Computed values

formula	symmetry	case	method	remark	result
an extra Ru atom in amorphous Hf2Si2O5N2	-	Fermi level at mid-gap	DD-PBE0 on r2SCAN geometries	not checked against measurements; a learned potential made the glass	equilibrium charge state 1 e
W at the Mo/β-Si₃N₄ coincidence phase boundary, (110) plane of Mo against (0001) plane of β-Si₃N₄	-	ground-state solute site, one solute per 1.05 nm² of interface, lattice-matched at 15:2 surface cells with a 19.5° twist, Si₃N₄ strained by 3.6% and 1.5%	DFT (r2SCAN)	an idealized interface, with no sites tried inside the Si3N4	solute-to-nearest-Mo distance for the W solute 2.69 angstrom; Bader charge on the W solute atom -0.11 e; atomic magnetic moment of the W solute, Hirshfeld partitioning 0.00 Bohr magnetons; V_Voronoi of the W solute 15.6 Å³
aqueous etch step in which water breaks the Si-H bond of SiH(SiH₃)₂-H (cluster model for silicon) with the aid of HF	-	3 added explicit waters, c(etchant) = 1 mol/L, along the associative path	PBE0-D3(BJ)/SMD//B3LYP-D4	this method missed its lab check	Gibbs free energy of the reactant complex relative to the separated reactants at 25 °C 31.6 kJ mol⁻¹; free energy of TS1 (Si–O formation with H transfer) relative to the isolated reactants at 25 °C 128.6 kJ mol⁻¹; free energy ΔG of the reaction intermediate referenced to infinitely separated reactants (adduct, 25 °C) 120.5 kJ mol⁻¹; Gibbs free energy of the product complex relative to the separated reactants at 25 °C -10.9 kJ mol⁻¹
gaseous CFClI2	-	name: chlorofluorodiiodomethane	ωB97M-V without VV10//ωB97X-D3(BJ)	not checked against measurements	mean static electronic polarizability ⟨α⟩ 14.4 Å³
CH2NH2 adsorbed on Mo(321)	-	-	rev-vdW-DF2	this method missed its lab check	ΔEf (vs. CH₄(g), NH₃(g), H₂(g)) -0.26 eV
SiH₃Br* → SiH₂Br* + H* on the Si-terminated Mo₃Si(110) surface	-	-	RPBE//rev-vdW-DF2	not checked against measurements	reaction energy relative to isolated adsorbed species, without coadsorbate interactions 0.27 eV
the gas-phase reaction Ge2H6 → GeH(GeH3) + H2	-	-	ωB97M-V//PBE0-D3(BJ)	not checked against measurements	enthalpy change of the reaction at 298 K 153.3 kJ mol⁻¹; free energy change ΔG for the reaction at 298 K, 1 bar 111 kJ mol⁻¹; free energy change ΔG for the reaction at 500 K, 1 bar 82 kJ mol⁻¹; free energy change ΔG for the reaction at 700 K, 1 bar 53 kJ mol⁻¹
HfSiO4	I41/amd	vacancy of Hf, charge +1, spin 1/2, about C1 symmetry, nucleus: Hf with 8 O at 2.05 to 2.38 Å, 2.34 Å from the atom with the most spin	hybrid DFT (HSE06)	the state is in doubt; the isotropic part lacks core polarization	smallest-magnitude principal value of the ¹⁷⁷Hf hyperfine tensor -11.6 MHz; ¹⁷⁷Hf A-tensor eigenvalue of intermediate magnitude -12.0 MHz; ¹⁷⁷Hf principal hyperfine coupling constant (largest in magnitude) -13.5 MHz
appearance of Cl⁺ from gaseous VCl₃I under electron impact (co-products: VCl₂I + 2 e⁻)	-	-	B2GP-PLYP-D3(BJ)//ωB97X-D3(BJ)	not checked against measurements	thermochemical reaction threshold ΔE(0 K) 16.44 eV
interstitial S inside the layer in free-standing monolayer MoS2 (2H) under 4% biaxial tension	-	-	r2SCAN+rVV10 + SOC	the same atoms are lower as another defect; such values missed their lab check	(0/+) charge transition level above the VBM -0.04 eV; (0/+) charge transition level below the CBM 0.91 eV; (+1/0) transition level referenced to vacuum -5.94 eV; (−/0) charge transition level above the VBM 1.30 eV; (−/0) charge transition level below the CBM -0.43 eV; (0/-1) transition level referenced to vacuum -4.60 eV
OH-terminated amorphous SiO₂ (4.1 OH nm⁻²)	-	reaction O-[C3H9Si]* + HfCp2Me2 → O-Hf(C5H5)2Me* + [C3H9Si]Me (HfCp2Me2 = bis(cyclopentadienyl)dimethylhafnium) at a full inhibitor layer of (dimethylamino)trimethylsilane (bound by SiMe3(NMe2) + H* → SiC3H9* + C2H7N; 2.8 per nm²), less one molecule per cell,, A = 1.45 nm² per cell	optB88-vdW//r2SCAN+rVV10	not checked against measurements; an unconfirmed saddle; one patch of a glass that a learned potential made; the slab has a lower form	transition-state energy relative to the separated reactants 1.07 eV; transition-state energy relative to the adsorbed state 2.11 eV
H interstitial near the interfaces of a Hf₀.₅Zr₀.₅O₂/SiO₂/Si(001) gate stack	-	1.5 Å into the amorphous Hf0.5Zr0.5O2 from interface 3, the second interface of SiO2 with Hf0.5Zr0.5O2, bonded to 1 O at charge +1, bonded to 1 Hf at charge -1	hybrid DFT (HSE06)	one site in one model; this method missed its lab check	Fermi contact coupling of 1H at the atom carrying the most spin, charge state 0 1329.9 MHz